r2SCAN+rVV10 predicts that Ru/Cu(100) (single Ru adatom, 0.25 ML N) (remark: the added element's arrangement is assumed) has a distance to the nearest N atom (at the easiest hop's saddle) of 1.81 Å, a height above the clean surface's outermost atom (at the easiest hop's saddle) of 1.36 Å, a Bader charge (at the easiest hop's saddle) of 0.41 e and a magnitude of its Hirshfeld spin moment (at the easiest hop's saddle) of 2.07 μB.

r2SCAN+rVV10 gives a single copper adatom on a bare ZrN(100) surface (remark: the program warned about an electronic state) a distance to the nearest N atom (at its lowest site) of 2.05 Å, a height above the clean surface's outermost atom (at its lowest site) of 1.86 Å, a Bader charge (at its lowest site) of -0.53 e and a magnitude of its Hirshfeld spin moment (at its lowest site) of 0.00 μB.

rev-vdW-DF2 predicts that a single Ni adatom on θ-TaN(0001), with a full layer of NH in the places of the next N (remark: an idealized termination) has a distance to the nearest N atom (at the easiest hop's saddle) of 1.97 Å, a height above the clean surface's outermost atom (at the easiest hop's saddle) of 0.19 Å, a Bader charge (at the easiest hop's saddle) of 0.46 e and a magnitude of its Hirshfeld spin moment (at the easiest hop's saddle) of 0.83 μB.

r2SCAN+rVV10 predicts that a single rhodium adatom on a bare TiN(100) surface (remark: the program warned about an electronic state) has a distance to the nearest N atom (at its lowest site) of 1.91 Å, a height above the clean surface's outermost atom (at its lowest site) of 1.72 Å, a Bader charge (at its lowest site) of -0.45 e and a magnitude of its Hirshfeld spin moment (at its lowest site) of 0.00 μB.